Relaxed structures from a DFT study of Si on C's site near the interface of SiO2 on the polar faces of 4H-SiC (model 3)

They can include metastable forms and reference structures, such as a clean host or a free molecule. Learned potentials proposed many of the starting structures, and made any amorphous part.

A periodic cell (C90H8O62Si120), relaxed in r2SCAN:
280
Lattice="11.0972 0 0 -0.4268 11.089 0 -0.2774 0.1456 26.3739" pbc="T T T"
C 4.128 4.497 0.586
C 3.277 7.485 0.572
C 0.04 0.053 0.726
C 8.034 0.79 0.651
C 5.034 1.525 0.674
C 1.961 2.186 0.726
C 10.13 3.012 0.706
C 7.138 3.763 0.659
C 1.157 5.221 0.72
C 6.316 6.708 0.737
C 5.512 9.646 0.655
C 9.3 5.965 0.771
C 0.334 8.173 0.767
C 8.51 8.984 0.798
C 2.418 10.411 0.819
Si 3.72 2.751 1.21
Si 2.868 5.738 1.243
Si 9.774 1.264 1.254
Si 6.74 2.027 1.291
Si 0.726 3.498 1.309
Si 8.851 4.242 1.303
Si 5.854 4.981 1.285
Si -0.103 6.456 1.344
Si 8.033 7.202 1.319
Si 5.016 7.941 1.278
Si 7.176 10.186 1.348
Si 4.192 10.885 1.259
Si 2.03 8.659 1.351
Si 10.229 9.446 1.381
Si 1.628 0.547 1.595
C 3.727 2.756 3.139
C 9.73 1.276 3.18
C 6.729 2.02 3.182
C 0.745 3.497 3.203
C 8.857 4.236 3.199
C 5.864 4.977 3.174
C 2.887 5.726 3.155
C -0.096 6.458 3.228
C 8.022 7.214 3.205
C 5.015 7.94 3.174
C 2.04 8.666 3.237
C 7.167 10.166 3.218
C 4.172 10.888 3.175
C 10.175 9.425 3.257
C 1.616 0.547 3.384
Si 6.302 0.297 3.832
Si 8.441 2.509 3.822
Si 5.439 3.254 3.802
Si 2.459 3.991 3.797
Si 10.568 4.736 3.843
Si 7.579 5.474 3.821
Si 4.588 6.212 3.805
Si 1.611 6.942 3.844
Si 6.734 8.433 3.819
Si 3.746 9.169 3.833
Si 3.346 1.045 3.865
Si 0.312 1.793 3.885
Si 9.73 7.695 3.859
Si 0.763 9.891 3.913
Si 8.881 10.653 3.853
C 6.302 0.292 5.729
C 8.438 2.512 5.724
C 5.443 3.253 5.708
C 2.461 3.979 5.694
C 10.575 4.739 5.742
C 7.581 5.475 5.722
C 4.592 6.211 5.7
C 1.614 6.947 5.736
C 6.742 8.43 5.706
C 3.744 9.171 5.727
C 8.871 10.649 5.747
C 3.331 1.038 5.755
C 0.319 1.787 5.768
C 9.728 7.694 5.754
C 0.751 9.911 5.779
Si 6.724 2.02 6.343
Si 8.867 4.243 6.35
Si 5.867 4.982 6.34
Si 2.886 5.693 6.32
Si 5.041 7.939 6.319
Si 1.609 0.553 6.389
Si 9.714 1.284 6.372
Si 3.742 2.765 6.356
Si 0.759 3.509 6.371
Si -0.087 6.464 6.38
Si 8.017 7.2 6.354
Si 2.028 8.684 6.356
Si 10.144 9.417 6.397
Si 7.162 10.149 6.355
Si 4.173 10.887 6.372
C 9.717 1.28 8.249
C 6.721 2.016 8.229
C 3.733 2.759 8.243
C 8.874 4.248 8.236
C 5.863 4.983 8.237
C 2.879 5.676 8.191
C 8.026 7.202 8.242
C 5.053 7.939 8.19
C 2.013 8.699 8.227
C 7.162 10.141 8.246
C 1.602 0.553 8.287
C 0.762 3.508 8.265
C -0.077 6.475 8.281
C 10.145 9.422 8.292
C 4.162 10.881 8.263
Si 3.312 7.429 8.676
Si 7.158 3.751 8.838
Si 10.987 0.059 8.927
Si 8.011 0.782 8.859
Si 5.004 1.524 8.872
Si 2.038 2.279 8.917
Si 10.147 3 8.873
Si 4.151 4.474 8.884
Si 1.19 5.228 8.911
Si 9.311 5.979 8.883
Si 6.322 6.712 8.863
Si 0.332 8.205 8.941
Si 8.444 8.918 8.916
Si 5.455 9.652 8.877
Si 2.45 10.401 8.913
C 8.012 0.784 10.734
C 7.163 3.752 10.704
C 10.972 0.073 10.845
C 5.001 1.503 10.759
C 2.033 2.301 10.834
C 10.134 2.983 10.756
C 4.165 4.412 10.792
C 1.143 5.193 10.826
C 9.347 5.979 10.772
C 6.398 6.693 10.751
C 8.437 8.914 10.837
C 5.489 9.689 10.772
C 2.426 10.471 10.822
Si 3.282 7.417 10.862
C 0.273 8.238 10.88
Si 6.722 2.019 11.287
Si 8.882 4.247 11.317
Si 5.878 4.979 11.318
Si 9.66 1.299 11.431
Si 0.708 3.494 11.429
Si 8.069 7.152 11.449
Si 7.171 10.17 11.399
Si 4.169 10.875 11.404
Si 1.584 0.594 11.455
Si 3.769 2.728 11.479
Si -0.07 6.481 11.475
Si 5.257 7.975 11.486
Si 10.107 9.456 11.526
Si 2.823 5.45 11.623
Si 1.882 8.871 11.631
C 6.713 2.001 13.099
C 8.908 4.261 13.143
C 5.854 4.99 13.137
C 1.591 0.593 13.348
C 0.705 3.515 13.322
C 7.142 10.123 13.281
C 4.186 10.879 13.294
C 9.607 1.309 13.358
C -0.055 6.493 13.395
C 8.04 7.116 13.389
C 5.076 7.896 13.355
C 3.788 2.765 13.478
C 2.047 8.76 13.546
C 10.138 9.474 13.501
C 2.86 5.626 13.559
Si 6.319 0.34 13.786
Si 3.349 1.012 13.946
Si 0.225 1.798 13.869
Si 8.281 2.66 13.867
Si 5.646 3.299 13.904
Si 10.516 4.766 13.903
Si 7.538 5.269 13.896
Si 4.648 6.14 13.904
Si 6.775 8.368 13.915
Si 9.725 7.69 14.038
Si 3.864 9.17 14.012
Si 8.77 10.681 14.022
Si 2.379 3.881 14.12
Si 1.64 6.993 14.085
Si 0.77 10.015 14.142
C 7.166 3.73 15.119
O 6.426 0.567 15.403
O 0.06 1.842 15.482
O 10.23 4.853 15.537
O 4.91 5.958 15.513
H 9.728 7.656 15.521
O 6.768 8.296 15.543
O 3.388 0.823 15.571
O 4.248 9.147 15.643
O 2.021 3.589 15.741
O 1.734 7.179 15.725
O 8.448 10.72 15.656
O 0.936 10.275 15.786
H 7.173 3.723 16.205
Si 5.577 8.767 16.543
Si 7.096 11.139 16.474
Si 2.365 0.169 16.641
Si 0.96 2.617 16.57
Si 10.509 4.879 17.128
Si 4.746 6.064 17.107
Si 1.868 6.73 17.273
O 6.298 9.994 17.323
O 1.666 1.435 17.399
O 7.885 1.254 17.47
O -0.077 3.396 17.537
O 3.209 5.885 17.511
O 0.634 5.793 17.575
O 5.245 7.548 17.552
O 5.54 4.873 17.831
O 2.717 10.526 17.836
O 9.319 5.528 18.019
O 1.821 7.84 18.447
Si 7.604 1.683 18.98
O 7.055 3.199 19.071
Si 5.731 4.11 19.24
O 10.499 7.655 19.443
Si 2.584 10.527 19.449
Si 9.619 6.276 19.454
O 4.472 3.17 19.635
O 6.532 0.69 19.701
Si 0.903 8.218 19.74
O 9.007 1.6 19.785
O 3.839 9.614 19.931
O 1.159 9.827 19.861
O 8.167 6.667 20.024
O 3.074 0.933 20.084
O 10.415 5.167 20.349
O 5.959 5.226 20.385
O 5.887 7.881 20.527
Si 3.855 2.179 20.773
Si 6.767 6.559 20.811
Si 4.78 8.937 21.057
O 1.347 7.617 21.188
Si 6.286 0.605 21.314
Si 9.064 1.687 21.392
O 5.039 1.555 21.691
O 2.923 3.047 21.759
O 9.419 3.185 21.836
Si 10.359 4.494 21.817
O 5.58 10.166 21.77
O 10.142 0.655 21.996
O 7.618 1.229 21.992
O 2.8 5.697 22.091
O 3.812 8.127 22.055
Si 2.468 7.271 22.304
O 0.697 4.144 22.442
O 7.109 6.402 22.389
Si 2.298 4.253 22.625
O 9.65 5.572 22.768
O 8.74 9.634 23.239
Si 8.267 6.002 23.433
Si 9.508 11.051 23.433
O 2.012 7.591 23.864
O -0.12 11.005 24.1
O 2.711 4.189 24.206
O 8.679 7.281 24.314
Si 8.06 8.741 24.408
O 9.04 0.832 24.452
O 7.787 4.906 24.49
O 6.453 8.613 24.504
O 7.146 2.428 24.646
O 5.29 4.139 24.589
O 5.969 11.101 24.646
O 4.086 6.41 24.742
O 3.962 9.114 24.671
Si 3.173 7.733 25.042
Si 3.927 4.827 25.095
Si 7.6 0.991 25.173
Si 6.766 3.876 25.181
Si 5.39 9.674 25.174
Si 0.827 0.389 25.544
O 1.366 1.965 25.679
O 8.537 9.449 25.773
O 1.752 10.548 25.768
H 4.767 1.653 25.949
H 9.88 3.182 25.981
H 0.826 5.362 25.994
H 6.057 6.851 26.016
H 0.057 8.329 26.042
H 9.06 6.12 26.057

A periodic cell (C90H8O62Si120, charge +1, net moment 1 μB), relaxed in r2SCAN:
280
Lattice="11.0972 0 0 -0.4268 11.089 0 -0.2774 0.1456 26.3739" pbc="T T T"
C 8.041 0.787 0.65
C 4.134 4.495 0.584
C 3.283 7.483 0.573
C 0.046 0.051 0.726
C 5.04 1.523 0.673
C 1.968 2.183 0.725
C 10.136 3.009 0.705
C 7.144 3.76 0.658
C 1.163 5.219 0.719
C 6.322 6.706 0.736
C 5.518 9.644 0.654
C 9.307 5.962 0.771
C 0.34 8.17 0.767
C 8.516 8.982 0.797
C 2.424 10.409 0.819
Si 9.779 1.261 1.248
Si 3.726 2.749 1.204
Si 2.875 5.736 1.238
Si 6.747 2.025 1.285
Si 0.732 3.495 1.305
Si 8.856 4.239 1.298
Si 5.86 4.978 1.279
Si -0.097 6.453 1.34
Si 8.039 7.2 1.314
Si 5.022 7.939 1.273
Si 2.036 8.656 1.347
Si 7.181 10.184 1.343
Si 4.199 10.883 1.254
Si 10.236 9.444 1.377
Si 1.633 0.544 1.594
C 3.733 2.754 3.139
C 9.736 1.274 3.181
C 6.735 2.018 3.182
C 0.751 3.494 3.203
C 8.863 4.233 3.199
C 5.869 4.975 3.173
C 2.892 5.723 3.155
C -0.09 6.455 3.228
C 8.028 7.211 3.204
C 5.021 7.938 3.174
C 2.046 8.664 3.238
C 7.174 10.164 3.218
C 4.178 10.886 3.175
C 10.182 9.422 3.259
C 1.622 0.544 3.386
Si 6.308 0.295 3.826
Si 8.446 2.506 3.817
Si 5.444 3.252 3.796
Si 2.464 3.988 3.791
Si 10.573 4.733 3.837
Si 7.585 5.471 3.814
Si 4.594 6.209 3.797
Si 1.617 6.939 3.838
Si 6.741 8.431 3.811
Si 3.752 9.168 3.825
Si 8.887 10.651 3.848
Si 3.352 1.043 3.86
Si 0.317 1.79 3.881
Si 9.736 7.692 3.854
Si 0.77 9.887 3.91
C 6.308 0.29 5.729
C 8.443 2.509 5.725
C 5.448 3.251 5.707
C 2.465 3.976 5.695
C 10.58 4.736 5.742
C 7.585 5.472 5.722
C 4.597 6.209 5.699
C 1.62 6.944 5.737
C 6.749 8.429 5.704
C 3.751 9.17 5.726
C 8.878 10.646 5.748
C 3.336 1.036 5.756
C 0.325 1.784 5.769
C 9.733 7.691 5.755
C 0.759 9.907 5.785
Si 6.73 2.019 6.337
Si 3.747 2.763 6.35
Si 8.871 4.24 6.344
Si 5.872 4.979 6.331
Si 2.891 5.689 6.31
Si 8.022 7.197 6.346
Si 5.049 7.938 6.302
Si 2.038 8.678 6.348
Si 7.169 10.148 6.347
Si 1.615 0.552 6.385
Si 9.72 1.282 6.367
Si 0.763 3.506 6.365
Si -0.084 6.46 6.373
Si 10.15 9.413 6.392
Si 4.179 10.887 6.365
C 6.724 2.016 8.229
C 3.736 2.758 8.244
C 8.877 4.247 8.236
C 5.865 4.981 8.235
C 2.882 5.675 8.192
C 8.028 7.201 8.243
C 5.062 7.942 8.182
C 2.024 8.695 8.239
C 7.17 10.14 8.246
C 1.607 0.55 8.29
C 9.722 1.278 8.252
C 0.764 3.505 8.266
C -0.075 6.472 8.283
C 10.153 9.418 8.296
C 4.167 10.882 8.264
Si 3.336 7.42 8.652
Si 7.16 3.751 8.834
Si 6.323 6.708 8.846
Si 10.992 0.057 8.925
Si 8.015 0.783 8.855
Si 5.008 1.528 8.868
Si 2.041 2.278 8.915
Si 10.148 2.999 8.871
Si 4.153 4.47 8.878
Si 1.189 5.224 8.905
Si 9.31 5.976 8.877
Si 0.34 8.198 8.935
Si 8.451 8.915 8.91
Si 5.461 9.657 8.862
Si 2.457 10.403 8.911
C 8.009 0.787 10.734
C 7.158 3.76 10.704
C 6.356 6.703 10.742
C 10.975 0.072 10.848
C 5.001 1.516 10.759
C 2.032 2.302 10.837
C 10.129 2.983 10.758
C 4.155 4.421 10.793
C 1.132 5.191 10.827
C 9.33 5.982 10.772
C 8.448 8.912 10.838
C 5.486 9.697 10.765
C 2.434 10.473 10.825
Si 3.254 7.407 10.85
C 0.307 8.226 10.88
Si 6.72 2.027 11.291
Si 8.875 4.247 11.322
Si 5.867 4.977 11.323
Si 9.658 1.301 11.437
Si 0.699 3.49 11.434
Si 7.183 10.18 11.402
Si 4.172 10.898 11.412
Si 1.58 0.602 11.464
Si 3.763 2.733 11.486
Si -0.081 6.478 11.486
Si 8.059 7.162 11.457
Si 5.273 8.018 11.49
Si 10.12 9.462 11.538
Si 2.803 5.44 11.639
Si 1.888 8.908 11.668
C 6.709 2.005 13.102
C 8.9 4.263 13.146
C 5.847 4.992 13.138
C 0.697 3.515 13.325
C 5.045 7.897 13.332
C 7.137 10.123 13.279
C 4.183 10.887 13.297
C 1.587 0.595 13.354
C 9.601 1.308 13.362
C -0.065 6.495 13.401
C 8.027 7.117 13.387
C 3.783 2.77 13.483
C 10.136 9.473 13.505
C 2.848 5.626 13.565
C 2.044 8.765 13.553
Si 6.317 0.347 13.794
Si 0.218 1.8 13.879
Si 8.276 2.662 13.874
Si 5.64 3.3 13.911
Si 10.506 4.764 13.914
Si 7.53 5.266 13.903
Si 4.637 6.132 13.91
Si 6.768 8.373 13.912
Si 3.344 1.019 13.957
Si 9.715 7.691 14.045
Si 3.854 9.185 14.023
Si 8.766 10.682 14.029
Si 2.368 3.878 14.132
Si 1.63 6.993 14.099
Si 0.762 10.025 14.16
C 7.158 3.732 15.124
O 6.432 0.567 15.407
O 0.053 1.841 15.489
O 10.213 4.849 15.541
O 4.907 5.97 15.512
H 9.705 7.658 15.527
O 6.735 8.285 15.53
O 3.384 0.821 15.576
O 4.239 9.152 15.643
O 2.012 3.586 15.745
O 1.73 7.193 15.729
O 8.443 10.704 15.657
O 0.933 10.278 15.794
H 7.163 3.726 16.21
Si 7.098 11.136 16.485
Si 0.95 2.617 16.583
Si 5.562 8.766 16.552
Si 2.365 0.171 16.657
Si 10.494 4.88 17.137
Si 4.737 6.059 17.113
Si 1.861 6.731 17.28
O 6.296 9.987 17.322
O 1.662 1.437 17.405
O 7.897 1.247 17.473
O -0.089 3.397 17.541
O 3.198 5.873 17.494
O 0.623 5.797 17.558
O 5.226 7.548 17.555
O 5.536 4.87 17.826
O 2.72 10.524 17.841
O 9.308 5.535 18.023
O 1.824 7.835 18.453
Si 7.611 1.685 18.985
O 7.057 3.2 19.052
Si 5.733 4.107 19.239
O 10.5 7.654 19.441
Si 9.615 6.278 19.463
Si 2.587 10.525 19.459
O 4.475 3.165 19.63
O 6.54 0.689 19.7
Si 0.902 8.217 19.748
O 9.014 1.61 19.787
O 3.842 9.61 19.932
O 1.159 9.826 19.86
O 8.166 6.675 20.031
O 3.076 0.933 20.085
O 10.413 5.162 20.344
O 5.964 5.223 20.38
O 5.882 7.876 20.53
Si 3.86 2.179 20.774
Si 6.766 6.557 20.818
Si 4.781 8.937 21.064
O 1.346 7.615 21.193
Si 6.292 0.604 21.316
Si 9.071 1.689 21.396
O 5.044 1.555 21.688
O 2.928 3.05 21.756
O 9.424 3.186 21.844
Si 10.363 4.495 21.817
O 5.584 10.165 21.771
O 10.148 0.653 21.994
O 7.624 1.229 21.992
O 2.806 5.699 22.092
O 3.81 8.133 22.062
Si 2.469 7.271 22.308
O 0.702 4.148 22.44
O 7.107 6.396 22.395
Si 2.303 4.255 22.623
O 9.655 5.58 22.761
O 8.746 9.63 23.239
Si 8.272 6 23.433
Si 9.514 11.047 23.43
O 2.013 7.588 23.869
O -0.113 11.001 24.099
O 2.716 4.189 24.205
O 8.681 7.277 24.318
Si 8.066 8.739 24.407
O 9.048 0.828 24.452
O 7.802 4.9 24.492
O 6.459 8.612 24.505
O 7.15 2.425 24.646
O 5.299 4.141 24.588
O 5.973 11.1 24.646
O 4.093 6.41 24.744
O 3.965 9.114 24.674
Si 3.178 7.732 25.04
Si 3.933 4.826 25.089
Si 7.607 0.988 25.168
Si 6.775 3.874 25.177
Si 5.395 9.673 25.17
Si 0.834 0.386 25.54
O 1.372 1.962 25.68
O 8.544 9.447 25.774
O 1.758 10.544 25.77
H 4.774 1.651 25.948
H 9.886 3.179 25.98
H 0.832 5.36 25.994
H 6.062 6.85 26.015
H 0.063 8.326 26.042
H 9.066 6.118 26.056

A periodic cell (C90H8O62Si120, charge +1, net moment 1 μB), relaxed in HSE06:
280
Lattice="11.0972 0 0 -0.4268 11.089 0 -0.2774 0.1456 26.3739" pbc="T T T"
C 4.127 4.494 0.601
C 3.281 7.484 0.587
C 0.044 0.055 0.746
C 8.039 0.789 0.669
C 5.036 1.525 0.695
C 1.962 2.183 0.74
C 10.134 3.012 0.726
C 7.14 3.763 0.675
C 1.16 5.22 0.74
C 5.514 9.645 0.676
C 9.303 5.965 0.787
C 6.318 6.708 0.757
C 0.339 8.172 0.786
C 8.517 8.98 0.808
C 2.418 10.413 0.827
Si 3.72 2.749 1.226
Si 9.777 1.264 1.269
Si 6.744 2.026 1.303
Si 0.731 3.497 1.328
Si 8.853 4.242 1.316
Si 5.854 4.979 1.294
Si 2.871 5.739 1.256
Si 8.036 7.203 1.336
Si 5.018 7.94 1.292
Si 4.194 10.885 1.272
Si -0.1 6.455 1.359
Si 2.035 8.659 1.363
Si 10.234 9.446 1.396
Si 7.182 10.184 1.357
Si 1.632 0.546 1.613
C 9.735 1.276 3.196
C 6.733 2.021 3.196
C 3.73 2.757 3.155
C 0.75 3.497 3.222
C 8.861 4.236 3.214
C 5.867 4.977 3.186
C 2.891 5.727 3.169
C -0.091 6.458 3.244
C 8.027 7.213 3.222
C 5.019 7.94 3.19
C 7.173 10.165 3.23
C 4.175 10.888 3.189
C 2.045 8.667 3.252
C 10.181 9.425 3.275
C 1.62 0.546 3.404
Si 6.307 0.297 3.835
Si 8.445 2.508 3.828
Si 5.442 3.253 3.807
Si 2.463 3.992 3.805
Si 7.582 5.473 3.826
Si 4.592 6.211 3.809
Si 6.739 8.434 3.822
Si 3.75 9.17 3.838
Si 3.351 1.046 3.873
Si 0.315 1.794 3.895
Si 10.571 4.736 3.85
Si 1.616 6.942 3.851
Si 9.735 7.695 3.866
Si 0.769 9.89 3.923
Si 8.886 10.653 3.859
C 6.307 0.292 5.735
C 8.442 2.512 5.732
C 5.447 3.253 5.714
C 2.465 3.982 5.706
C 7.584 5.474 5.729
C 4.597 6.212 5.708
C 1.62 6.948 5.747
C 6.75 8.432 5.71
C 3.75 9.173 5.736
C 3.335 1.04 5.765
C 0.324 1.788 5.778
C 10.58 4.74 5.751
C 9.734 7.694 5.763
C 0.759 9.91 5.795
C 8.877 10.649 5.755
Si 6.729 2.021 6.339
Si 8.871 4.243 6.348
Si 5.872 4.98 6.335
Si 2.892 5.695 6.319
Si 8.023 7.199 6.348
Si 5.049 7.941 6.303
Si 7.168 10.15 6.35
Si 1.614 0.555 6.39
Si 9.719 1.285 6.372
Si 3.746 2.766 6.356
Si 0.763 3.511 6.372
Si -0.083 6.464 6.379
Si 2.037 8.682 6.357
Si 10.149 9.417 6.397
Si 4.177 10.89 6.369
C 6.723 2.017 8.229
C 3.736 2.761 8.245
C 8.878 4.249 8.236
C 5.865 4.981 8.236
C 2.888 5.683 8.204
C 8.031 7.203 8.241
C 5.067 7.943 8.182
C 2.027 8.696 8.246
C 7.169 10.142 8.245
C 1.605 0.555 8.292
C 9.721 1.281 8.252
C 0.766 3.512 8.269
C -0.073 6.477 8.284
C 10.153 9.422 8.297
C 4.165 10.884 8.263
Si 3.344 7.433 8.649
Si 8.015 0.785 8.849
Si 7.163 3.751 8.829
Si 6.328 6.708 8.836
Si 10.99 0.061 8.924
Si 5.007 1.528 8.865
Si 2.04 2.282 8.915
Si 10.15 3.002 8.868
Si 4.155 4.471 8.881
Si 1.192 5.231 8.907
Si 9.314 5.978 8.873
Si 0.338 8.203 8.937
Si 8.451 8.917 8.906
Si 5.461 9.66 8.853
Si 2.454 10.409 8.912
C 8.006 0.782 10.724
C 7.163 3.755 10.695
C 6.363 6.694 10.729
C 10.971 0.075 10.842
C 5 1.507 10.752
C 2.032 2.309 10.833
C 10.134 2.985 10.751
C 4.16 4.408 10.789
C 1.147 5.207 10.824
C 9.339 5.981 10.764
C 8.441 8.91 10.829
C 5.47 9.683 10.753
C 2.425 10.483 10.821
Si 3.233 7.406 10.861
C 0.296 8.234 10.877
Si 6.719 2.022 11.275
Si 8.88 4.246 11.308
Si 5.871 4.967 11.307
Si 9.656 1.301 11.426
Si 0.704 3.497 11.425
Si 8.068 7.156 11.443
Si 7.178 10.174 11.386
Si 4.163 10.892 11.401
Si 1.576 0.608 11.452
Si 3.766 2.723 11.479
Si -0.075 6.484 11.478
Si 5.307 8.003 11.469
Si 10.114 9.462 11.524
Si 2.825 5.423 11.644
Si 1.88 8.914 11.657
C 6.707 2.001 13.083
C 8.903 4.263 13.13
C 5.846 4.989 13.119
C 1.582 0.598 13.341
C 9.594 1.311 13.349
C 0.696 3.52 13.313
C 5.029 7.887 13.297
C 7.13 10.118 13.26
C 4.18 10.884 13.284
C -0.065 6.498 13.39
C 8.024 7.11 13.366
C 3.786 2.768 13.473
C 2.037 8.77 13.546
C 10.131 9.475 13.487
C 2.847 5.622 13.56
Si 6.315 0.345 13.776
Si 3.339 1.016 13.944
Si 0.214 1.803 13.861
Si 8.272 2.662 13.851
Si 5.641 3.297 13.889
Si 10.505 4.769 13.904
Si 7.529 5.261 13.881
Si 4.636 6.122 13.895
Si 6.767 8.368 13.88
Si 9.712 7.693 14.024
Si 3.847 9.184 14
Si 8.762 10.681 14.007
Si 2.367 3.872 14.119
Si 1.627 6.997 14.088
Si 0.757 10.028 14.145
C 7.155 3.73 15.095
O 6.439 0.567 15.386
O 0.045 1.851 15.468
O 10.21 4.862 15.529
O 4.915 5.962 15.492
H 9.691 7.664 15.504
O 6.73 8.271 15.493
O 3.377 0.813 15.561
O 4.247 9.137 15.613
O 8.441 10.697 15.632
O 2.009 3.581 15.726
O 1.726 7.197 15.717
O 0.922 10.285 15.778
H 7.159 3.723 16.18
Si 5.567 8.753 16.519
Si 7.101 11.127 16.461
Si 2.352 0.174 16.641
Si 0.943 2.621 16.561
Si 10.498 4.89 17.124
Si 4.741 6.054 17.091
Si 1.862 6.739 17.269
O 6.301 9.972 17.285
O 1.651 1.442 17.382
O 7.9 1.227 17.46
O -0.091 3.405 17.518
O 0.632 5.796 17.543
O 3.202 5.888 17.473
O 5.241 7.539 17.525
O 5.527 4.86 17.808
O 2.701 10.533 17.832
O 9.322 5.546 18.019
O 1.821 7.831 18.451
Si 7.612 1.671 18.968
O 7.054 3.184 19.021
Si 5.738 4.1 19.219
O 10.507 7.662 19.441
Si 9.617 6.292 19.459
Si 2.582 10.534 19.45
O 4.481 3.17 19.627
O 6.539 0.684 19.684
Si 0.908 8.22 19.748
O 9.011 1.589 19.773
O 3.84 9.622 19.922
O 1.163 9.828 19.857
O 8.168 6.701 20.012
O 3.071 0.943 20.073
O 5.99 5.22 20.348
O 10.399 5.182 20.356
O 5.869 7.867 20.525
Si 3.858 2.184 20.766
Si 6.771 6.559 20.799
Si 4.778 8.941 21.05
O 1.351 7.624 21.194
Si 6.291 0.604 21.296
Si 9.072 1.674 21.38
O 5.04 1.547 21.669
O 5.591 10.165 21.747
O 2.938 3.061 21.751
O 9.448 3.167 21.811
Si 10.364 4.488 21.814
O 10.133 0.637 22.001
O 7.618 1.237 21.97
O 2.807 5.71 22.097
O 3.805 8.149 22.054
Si 2.472 7.282 22.31
O 0.71 4.154 22.424
O 7.117 6.383 22.372
Si 2.308 4.263 22.619
O 9.643 5.536 22.785
O 8.768 9.623 23.267
Si 8.26 5.988 23.431
Si 9.512 11.05 23.446
O 2.028 7.595 23.873
O -0.117 11.034 24.116
O 2.714 4.193 24.201
O 8.674 7.267 24.307
Si 8.077 8.732 24.425
O 9.032 0.817 24.463
O 7.765 4.911 24.499
O 6.471 8.625 24.53
O 5.282 4.12 24.614
O 7.153 2.428 24.667
O 3.977 9.105 24.694
O 5.963 11.105 24.675
O 4.089 6.401 24.765
Si 3.923 4.819 25.104
Si 3.184 7.727 25.053
Si 7.599 0.99 25.188
Si 6.762 3.873 25.194
Si 5.399 9.673 25.194
Si 0.83 0.399 25.563
O 1.37 1.969 25.716
O 8.558 9.416 25.8
O 1.751 10.559 25.796
H 4.77 1.653 25.971
H 9.887 3.181 26.003
H 0.828 5.359 26.016
H 6.059 6.855 26.037
H 9.057 6.126 26.072
H 0.06 8.328 26.063
